Crystal	System	Functional	Ionization energy [eV]
(001) CuAu-type GaInP2 surface	terminated by a half layer of Ga over P, from the bulk band edges	HSE06	5.3